DFT results

| compound | symmetry | functional | mean atomic volume [Å³/atom] |
|---|---|---|---|
| ordered CoSi$_{0.25}$Ge$_{0.75}$ | Cm, no. 8 | BEEF-vdW | 13.0 |